Crystal, Space group, System, Functional, Remark, Result
ZrTaIr2, Pm, -, DFT-r2SCAN, -, electron-phonon interaction constant lambda 0.512; average distance an electron travels between collisions at 300 K 6.356 nm
ordered YIn₀.₅Al₀.₅, Amm2, on the lattice of Y2InSn, DFT-PBEsol, -, electron-phonon interaction constant lambda 0.380; average distance an electron travels between collisions at 300 K 3.734 nm
LaZnCu4, F-43m, -, DFT-r2SCAN, -, electron-phonon interaction constant lambda 0.496; average distance an electron travels between collisions at 300 K 4.212 nm
CaInLi₂, Fm-3m, -, DFT-PBEsol, -, electron-phonon interaction constant lambda 0.488; average distance an electron travels between collisions at 300 K 4.919 nm
HfNb2Mo, Immm, -, DFT-r2SCAN, -, electron-phonon interaction constant lambda 0.759; average distance an electron travels between collisions at 300 K 3.834 nm
ZrRu2In, Fm-3m, -, DFT-r2SCAN, doubtful: two programs disagree under PBEsol, electron-phonon interaction constant lambda 0.442
GeNb, P2₁3, -, DFT-PBEsol, -, electron-phonon interaction constant lambda 0.392; average distance an electron travels between collisions at 300 K 5.837 nm
HfN₄Nb₂Ta, Pmm2, -, DFT-r2SCAN, -, electron-phonon interaction constant lambda 0.300; average distance an electron travels between collisions at 300 K 6.022 nm
HfIr₂Sc, Cmmm, -, DFT-r2SCAN, -, electron-phonon interaction constant lambda 0.350; average distance an electron travels between collisions at 300 K 12.74 nm
IrMgZn, Amm2, -, DFT-r2SCAN, -, electron-phonon interaction constant lambda 0.196; average distance an electron travels between collisions at 300 K 18.02 nm
Cu₃Y₂Zn, Cm, -, DFT-r2SCAN, -, electron-phonon interaction constant lambda 0.538; average distance an electron travels between collisions at 300 K 3.861 nm
Sc2RuNi, Fm-3m, -, DFT-r2SCAN, -, electron-phonon interaction constant lambda 0.074; average distance an electron travels between collisions at 300 K 31.18 nm
Pt3Zn, Cmmm, -, DFT-r2SCAN, -, electron-phonon interaction constant lambda 0.307; average distance an electron travels between collisions at 300 K 9.936 nm
PtRhW, I4mm, -, DFT-PBEsol, doubtful, electron-phonon interaction constant lambda 0.449
Ag₂Au, Immm, -, DFT-r2SCAN, -, electron-phonon interaction constant lambda 0.166; average distance an electron travels between collisions at 300 K 37.94 nm
Ta3Ru, Pm-3n, -, DFT-r2SCAN, -, electron-phonon interaction constant lambda 0.394; average distance an electron travels between collisions at 300 K 5.458 nm
CuGaZn₂, Pmm2, -, DFT-r2SCAN, -, electron-phonon interaction constant lambda 0.390; average distance an electron travels between collisions at 300 K 14.41 nm
AlInNiPd, F-43m, -, DFT-PBEsol, doubtful: two programs disagree under PBEsol, electron-phonon interaction constant lambda 0.634
MgZr₃, Pm-3m, -, DFT-r2SCAN, -, electron-phonon interaction constant lambda 0.595; average distance an electron travels between collisions at 300 K 2.255 nm
AlRu₃Ta₂, Cmmm, -, DFT-r2SCAN, -, electron-phonon interaction constant lambda 0.949; average distance an electron travels between collisions at 300 K 2.312 nm
GaTiV₆, Amm2, -, DFT-r2SCAN, doubtful, electron-phonon interaction constant lambda 1.151; average distance an electron travels between collisions at 300 K 1.480 nm
CuSn, Cmcm, -, DFT-PBEsol, -, electron-phonon interaction constant lambda 0.430; average distance an electron travels between collisions at 300 K 12.46 nm
YMgAl, Imma, -, DFT-r2SCAN, -, electron-phonon interaction constant lambda 0.342; average distance an electron travels between collisions at 300 K 6.375 nm
TaTiC2, Pmmn, -, DFT-r2SCAN, -, electron-phonon interaction constant lambda 0.520; average distance an electron travels between collisions at 300 K 6.361 nm
TaZr3C4, Pm-3m, on the lattice of TaTi3C4, DFT-PBEsol, -, electron-phonon interaction constant lambda 0.338; average distance an electron travels between collisions at 300 K 14.35 nm
B₃Nb₂, Imm2, on the lattice of W2B3, DFT-r2SCAN, -, electron-phonon interaction constant lambda 0.564; average distance an electron travels between collisions at 300 K 4.666 nm
CNNb₂Ta₂, Imm2, on the lattice of Ta2Mo2CN, DFT-PBEsol, -, electron-phonon interaction constant lambda 0.995; average distance an electron travels between collisions at 300 K 1.982 nm
Ta2NbAsP2, Amm2, -, DFT-PBEsol, doubtful, electron-phonon interaction constant lambda 0.075; average distance an electron travels between collisions at 300 K 26.87 nm
AlCoCuW, P4mm, -, DFT-r2SCAN, -, electron-phonon interaction constant lambda 0.245; average distance an electron travels between collisions at 300 K 9.675 nm
AgInMgPd, F-43m, -, DFT-r2SCAN, -, electron-phonon interaction constant lambda 0.333; average distance an electron travels between collisions at 300 K 16.43 nm
BaY, Pmmn, -, DFT-r2SCAN, doubtful, electron-phonon interaction constant lambda 0.799; average distance an electron travels between collisions at 300 K 1.412 nm
Ag₂CuIn, Imm2, -, DFT-r2SCAN, -, electron-phonon interaction constant lambda 0.393; average distance an electron travels between collisions at 300 K 15.09 nm